DFT results

MgO, complex formed by lithium substituting for magnesium and sodium substituting for magnesium, charge 0, spin 1, about C2v symmetry, nucleus: Li with 4 O at 1.96 to 2.11 Å, part of the defect, 2.4 Å from the atom with the most spin by DD-PBE0 on HSE06 geometries (remark: HSE06, which gave the structure, may spread the hole too far) -> isotropic ⁷Li hyperfine coupling a -3.95 MHz, axial ⁷Li hyperfine coupling b (A∥ = a + 2b) -0.88 MHz, quadrupole coupling eQVzz/h of ⁷Li -0.13 MHz, net spin on the atom (in its Voronoi cell) 0.002 electrons
beta-Ga2O3 (space group C2/m), C on O's site next to interstitial Li, charge 0, spin 1/2, on the O site with 4 Ga at a mean 2.01 Å, about C1 symmetry, nucleus: Li with 3 O at 1.78 to 1.89 Å, 1 C at 2.17 Å and 2 Ga at 2.27 to 2.33 Å, part of the defect, 2.17 Å from the atom with the most spin by DD-PBE0 on HSE06 geometries (remark: this charge is never the stable one) -> isotropic ⁷Li hyperfine coupling a -1.04 MHz, axial ⁷Li hyperfine coupling b (A∥ = a + 2b) 1.80 MHz, quadrupole coupling eQVzz/h of ⁷Li -0.26 MHz, net spin on the atom (in its Voronoi cell) 0.004 electrons
monoclinic HfO2 (space group P2_1/c), complex formed by titanium substituting for hafnium and the lithium interstitial, charge 0, spin 1/2, about C1 symmetry, nucleus: Li with 5 O at 1.86 to 2.10 Å, 1 Ti at 2.31 Å and 1 Hf at 2.66 Å, part of the defect, 2.31 Å from the atom with the most spin by HSE06 -> isotropic ⁷Li hyperfine coupling a 12.0 MHz, axial ⁷Li hyperfine coupling b (A∥ = a + 2b) 3.53 MHz, quadrupole coupling eQVzz/h of ⁷Li -0.21 MHz, field-gradient asymmetry η 0.70, net spin on the atom (in its Voronoi cell) 0.033 electrons, net s spin on the atom (in its PAW sphere) 0.001 electrons